Calculated properties

Task: estimate the transition-state theory on rev-vdW-DF2//r2SCAN+rVV10 result for HfCl4 adsorbed on a full inhibitor layer of diethyl disulfide (bound by Et2S2 → 2 C2H5S*; 2.7 per nm²) on bare W(110) (1.48 nm² cell) (remark: not checked against measurements; with estimated vibrations).
Answer: log10[k_des,mol (s⁻¹)] at 150 °C 12.7

Q: What does LDA + Landauer transport give for Ru at the Σ5 (001) twist grain boundary in fcc Cu (substituting for Cu, 1.56 solute atoms per nm²) (remark: the same calculation in r2SCAN missed its lab check on pure metals' clean boundaries; what a magnetic solute adds depends strongly on the functional; the functionals differ on the solute's moment; may not be converged; its magnetic state is unsure)?
A: The RA_↑ is 0.685 fΩ m² and the spin-down areal resistance is 0.686 fΩ m².